{"formula": "Nb3V2Cr", "sg": "Cmmm", "xc": "PET-OMat-S (machine-learned potential)", "volume [Å³ per atom]": 15.6}
{"formula": "MnCr2S4", "sg": "P-1", "xc": "PBEsol+DMFT", "largest lasting moment of a d shell in the paramagnet [μB]": 4.475, "largest instantaneous moment of a d shell [μB]": 4.538}
{"formula": "TiV3C2", "sg": "P3m1", "case": "lattice fixed to that of TiTa3C2", "xc": "DFT-PBEsol", "density of states within about 0.2 eV of the Fermi level [states/eV per atom]": 1.075, "spin polarisation near the Fermi level [%]": -2.67, "largest spin moment on one atom [μB]": 0.249, "Drude plasma energy (mean over directions) [eV]": 2.047, "Drude plasma energy (in the basal plane) [eV]": 1.891, "Drude plasma energy (along c) [eV]": 2.328}
{"formula": "MgSnCl6", "sg": "R-3", "xc": "DFT-PBEsol", "remark": "without LO-TO splitting", "top optical phonon [cm⁻¹]": 300}
{"formula": "Sc6CoNi3Zn2", "sg": "I4mm", "case": "+0.8% biaxial strain in the (001) plane", "xc": "optB86b-vdW", "calculated band gap [eV]": 0.00}
{"formula": "Ge3Si", "sg": "Pmma", "xc": "DFT-PBEsol", "energy of formation [eV per atom]": 0.02}
{"formula": "Y2PdAg", "sg": "Fm-3m", "xc": "PET-OMAD-S (machine-learned potential)", "remark": "without LO-TO splitting", "top optical phonon [cm⁻¹]": 167}
{"formula": "Sr2Mg2HfScPt4", "sg": "C222", "xc": "mBEEF", "energy of formation [eV per atom]": -0.94}